Ge2NiRuSr (space group I-4m2) was studied in HISS, where its computed band gap equals 0.00 eV. Within DFT-HSE06, ordered Ba0.5Ca0.5Te (space group R3m) (in the BaSrTe2 lattice) is found to have a computed band gap of 2.47 eV.